Computed values

DFT-r2SCAN gives beta-WSi2 (-3% (0001) biaxial strain) an E_strained − E_unstrained of 38.53 meV/atom and an average in-plane stress (tensile positive) of -16.52 GPa.
PET-MAD-S 1.6 (machine-learned potential) predicts that Al3As2P [P3m1] has a Hill shear modulus of 42.04 GPa, an aggregate Young's modulus Y (VRH) of 105.4 GPa, an elastic stiffness c11 of 135.8 GPa, an elastic stiffness c12 of 43.41 GPa, an elastic stiffness c13 of 34.64 GPa and an elastic stiffness c33 of 145.5 GPa.
DFT-PBE predicts that indium gallium aluminum arsenide (InGaAlAs3) [P3m1] has a frequency of the lowest Γ-point optical mode (negative values denote imaginary frequencies) of 46.29 1/cm.
DFT (LDA) gives magnesium ruthenium oxide (MgRuO3) [R-3] (constrained to the MgFeO3 lattice) an electronic density of states near the Fermi level (within about 0.2 eV) of 0.715 states/eV per atom and a largest single-site spin moment (m_max) of 0.000 Bohr magnetons.
PBEsol+D3 predicts that In3Al3P4As2 [Cm] (+1.6% biaxial strain in the (010) plane, other dimensions held) has a calculated direct band gap of 1.204 eV.
DFT-PBE gives niobium molybdenum ruthenium silicide (Nb2MoRu3Si3) [Amm2] an electronic density of states near the Fermi level (within about 0.2 eV) of 0.741 states/eV per atom.
MACE-MPA-0 (machine-learned potential) gives Si3Se2O4 [C2] an E_form of -1.90 eV/atom.
DFT-r2SCAN predicts that an isolated sheet of titanium zirconium sulfide (TiZr2S6) has an E_vac − E_CBM of 5.59 eV.
DFT-r2SCAN gives Ga2Al3Sb4As [Imm2] an E_form of -0.30 eV/atom.
DFT-PBEsol gives hafnium palladium silicide (HfPdSi2) [Pmc2_1] an E_form of -0.53 eV/atom.
TPSS predicts that Pd2Ni2SiGe3 [Pm] has an electronic density of states near the Fermi level (within about 0.2 eV) of 0.322 states/eV per atom.
PET-MAD-S 1.6 (machine-learned potential) predicts that hafnium titanium molybdenum nitride (HfTi2MoN4) [P3m1] has a Hill shear modulus of 178.1 GPa, an aggregate Young's modulus Y (VRH) of 430.9 GPa, an elastic stiffness c11 of 508.4 GPa, an elastic stiffness c12 of 148.4 GPa, an elastic stiffness c13 of 88.70 GPa and an elastic stiffness c33 of 556.5 GPa.
PET-OMat-S (machine-learned potential) predicts that vanadium tantalum niobium oxide (V2TaNbO8) [Imm2] has a bulk modulus B of 201 GPa.
DFT-PBEsol predicts that Ga2AlSbAs2 [I-4m2] has a volume per atom of 24.7 Å³/atom.
GLLB-SC predicts that ordered Sc0.25Al0.75N [Cm] (-1% (100) biaxial strain) has a calculated direct band gap of 6.173 eV.
HSE06@PBE predicts that an isolated sheet of indium selenide (InSe) (under an in-plane biaxial strain of -0.75%) has an ionisation energy of 6.47 eV.